First-principles data

WC gives monoclinic Zn5Se2Te3 [Cm, No. 8] (remark: doubtful: it includes the strain energy of another functional's geometry) an E_f of -0.39 eV per atom.
DFT (PBE) gives trigonal Hg2Zn2S3Se [P3m1, No. 156] an E_f of -0.42 eV per atom.
DFT (PBEsol) gives rhombohedral K2TaNbO6 [R3m, No. 160] (remark: doubtful: it includes the strain energy of another functional's geometry) an E_f of -2.66 eV per atom.
PBE+D4 predicts that Mg2PCl [P-6m2] has an E_f of -0.96 eV per atom.
DFT (PBE) gives Ag2Bi2S3Te3 [Cm] an E_f of -0.03 eV per atom.
DFT (PBEsol) predicts that cubic PtIrSi [F-43m, No. 216] (remark: doubtful: it includes the strain energy of another functional's geometry) has an E_f of -0.68 eV per atom.
DFT (PBE) gives tetragonal GeSnO4 [P-4m2, No. 115] an E_f of -1.36 eV per atom.
WC gives orthorhombic Tl6VNbO8 [Amm2, No. 38] (remark: doubtful: it includes the strain energy of another functional's geometry) an E_f of -1.46 eV per atom.
PET-OMat-S (machine-learned potential) gives trigonal B2NP [P3m1, No. 156] an E_f of -0.28 eV per atom.
DFT (PBE) gives monoclinic Lu2V3Ge4 [P21/c, No. 14] an E_f of -0.58 eV per atom.
DFT (PBEsol) predicts that trigonal ZrSi7C8 [P3m1, No. 156] has an E_f of -0.17 eV per atom.
DFT (PBE) gives rhombohedral InGaAs2 [R-3m, No. 166] an E_f of -0.03 eV per atom.
DFT-LDA predicts that Ta2Nb2TiWN6 [P-6] (remark: doubtful: it includes the strain energy of another functional's geometry) has an E_f of -1.43 eV per atom.
DFT-LDA gives rhombohedral In4GaAl2Sb7 [R3m, No. 160] an E_f of -0.10 eV per atom.
DFT (PBEsol) gives trigonal MgZnO2 [P3m1, No. 156] (P3m1-ordered, unlike-pair fraction 12%) an E_f of -2.10 eV per atom.
DFT (PBEsol) predicts that orthorhombic RuPd2Ni3Si3 [Amm2, No. 38] has an E_f of -0.63 eV per atom.
optB86b-vdW gives monoclinic La2Pd2ZnSn [Pc, No. 7] (remark: doubtful: it includes the strain energy of another functional's geometry) an E_f of -0.73 eV per atom.
DFT-LDA gives monoclinic HfZr2TiO8 [Cm, No. 8] (remark: doubtful: it includes the strain energy of another functional's geometry) an E_f of -3.68 eV per atom.
PET-OMAD-S (machine-learned potential) predicts that trigonal MgCdS2 [P3m1, No. 156] has an E_f of -1.03 eV per atom.
LAK gives rhombohedral In4Ga3P6As [R3m, No. 160] (remark: doubtful: it includes the strain energy of another functional's geometry) an E_f of -0.45 eV per atom.
PET-OMat-S (machine-learned potential) predicts that In2Ga2As3Sb [P3m1] (remark: doubtful: it includes the strain energy of another functional's geometry) has an E_f of -0.18 eV per atom.
MACE-MPA-0 (machine-learned potential) predicts that tetragonal RuCu2Al6 [I4/mmm, No. 139] has an E_f of -0.25 eV per atom.
DFT (PBEsol) gives orthorhombic MnPtNi2 [Pmm2, No. 25] an E_f of -0.06 eV per atom.
SevenNet-l3i5 (machine-learned potential) predicts that monoclinic SiGe3S8 [C2, No. 5] has an E_f of -0.35 eV per atom.
DFT (PBEsol) gives CuMgO2 [P4/mmm] an E_f of -1.38 eV per atom.
PET-OMAD-S+D3(BJ) (machine-learned potential) predicts that InGaTe2 [P-3m1] has an E_f of -0.21 eV per atom.
PW91 predicts that AuMgPt4 [P-6] (remark: doubtful: it includes the strain energy of another functional's geometry) has an E_f of -0.31 eV per atom.
PBE+D3(BJ) predicts that orthorhombic TeO2 [P212121, No. 19] (remark: doubtful: it includes the strain energy of another functional's geometry) has an E_f of -1.08 eV per atom. When TeO2 (P41212) is measured, the formation enthalpy is -77.3 kcal/mol (298 K).
DFT (PBE) gives Y3Sc4N7 [R-3m] (R-3m order with 29% unlike pairs) (remark: doubtful: it includes the strain energy of another functional's geometry) an E_f of -1.78 eV per atom.
DFT (PBEsol) gives trigonal Al2PAs [P3m1, No. 156] (remark: doubtful: it includes the strain energy of another functional's geometry) an E_f of -0.49 eV per atom.
SevenNet-0 (machine-learned potential) gives tetragonal Hg8Te3Se2S3 [P4mm, No. 99] an E_f of 0.09 eV per atom.
DFT (PBEsol) gives ferroelectric LiNbO3 [R3c, No. 161] (relaxed from R3c) (remark: doubtful: it includes the strain energy of another functional's geometry) an E_f of -2.55 eV per atom. In the lab, it shows a formation enthalpy of -1338 kJ/mol.